First-principles data

r2SCAN+rVV10 run on triclinic YPS4 (P-1, #2) finished: average electron effective mass = 1.00 m₀
DFT-r2SCAN run on monoclinic calcium ytterbium ruthenium oxide (Ca2YbRuO6) (P2_1/c, #14) finished: average electron effective mass = 15.00 m₀
r2SCAN+U run on tetragonal dysprosium iron protactinium oxide (DyFe2PaO8) (I-4m2, #119) finished: average electron effective mass = 2.90 m₀
r2SCAN+U run on Li4Ni5O10 (P-1) finished: average electron effective mass = 3.20 m₀
r2SCAN+rVV10 run on Sn2P2S6 (C2/m) finished: average electron effective mass = 0.48 m₀
r2SCAN+rVV10 run on trigonal hafnium zirconium selenide (HfZr2Se6) (P-3m1, #164) finished: average electron effective mass = 0.60 m₀
DFT-r2SCAN run on Fr3(B12H12)Br (R-3m) finished: average electron effective mass = 0.40 m₀
DFT-r2SCAN run on tetragonal LaCdAsO (P4/nmm, #129) finished: average electron effective mass = 0.54 m₀
DFT-r2SCAN run on monoclinic MgPtCm2O6 (P2_1/c, #14) finished: average electron effective mass = 2.60 m₀
r2SCAN+rVV10 run on Rb2KGaBr4 (P2/m) finished: average electron effective mass = 0.68 m₀
DFT-r2SCAN run on triclinic radium gold fluoride (RaAuF6) (P-1, #2) finished: average electron effective mass = 26.00 m₀
r2SCAN+U run on tetragonal LaCeO2Cl2 (P4mm, #99) finished: average electron effective mass = 2.00 m₀
DFT-r2SCAN run on CuInMo2O8 (C2/c) finished: average electron effective mass = 1.80 m₀
DFT-r2SCAN run on monoclinic potassium chromium plutonium sulfide (K3CrPu2S6) (C2/m, #12) finished: average electron effective mass = 3.00 m₀
DFT-r2SCAN run on orthorhombic AcO(NO3) (Pmmn, #59) finished: average electron effective mass = 7.10 m₀
DFT-r2SCAN run on trigonal CsAl(SeO4)2 (P-3, #147) finished: average electron effective mass = 0.66 m₀
DFT-r2SCAN run on monoclinic sodium holmium thulium sulfide (Na2HoTmS4) (P2/m, #10) finished: average electron effective mass = 0.56 m₀
r2SCAN+rVV10 run on hexagonal ordered WSe0.5S1.5 (P-6m2, #187) finished: average electron effective mass = 0.47 m₀
r2SCAN+U+rVV10 run on trigonal thallium bismuth manganese chloride (TlBiMnCl6) (P-31c, #163) finished: average electron effective mass = 1.40 m₀
r2SCAN+rVV10 run on Cs2LaLuS4 (P-3m1) finished: average electron effective mass = 0.62 m₀
r2SCAN+rVV10 run on CsHg3Cl7 (C2/m) finished: average electron effective mass = 0.52 m₀
r2SCAN+rVV10 run on tetragonal magnesium cadmium zinc selenide (Mg2CdZnSe4) (I-42m, #121) finished: average electron effective mass = 0.18 m₀
DFT-r2SCAN run on monoclinic copper indium oxide (Cu2In2O5) (P2/c, #13) finished: average electron effective mass = 0.33 m₀
DFT-r2SCAN run on orthorhombic Sr2B2O5 (Immm, #71) finished: average electron effective mass = 0.58 m₀
r2SCAN+rVV10 run on SnS (P212121) finished: average electron effective mass = 0.44 m₀ [measured: SnS (Pnma): electron mass 0.45 m_e (density-of-states, approximate)]
r2SCAN+rVV10 run on triclinic C12H5N5O2S6 (P-1, #2) finished: average electron effective mass = 6.20 m₀
r2SCAN+rVV10 run on orthorhombic Ca(NH3)2Cl2 (Imma, #74) finished: average electron effective mass = 0.46 m₀
DFT-r2SCAN run on tetragonal CaSeO4 (I4_1/amd, #141) finished: average electron effective mass = 0.56 m₀
r2SCAN+rVV10 run on orthorhombic Ca5Sb2Te2 (Cmce, #64) finished: average electron effective mass = 1.10 m₀
r2SCAN+rVV10 run on trigonal cesium thallium mercury bromide (CsTlHgBr6) (P312, #149) finished: average electron effective mass = 1.10 m₀
r2SCAN+rVV10 run on C13H13AgN4O3S (P-1) finished: average electron effective mass = 6.40 m₀
DFT-r2SCAN run on geikielite (MgTiO3) finished: average electron effective mass = 5.20 m₀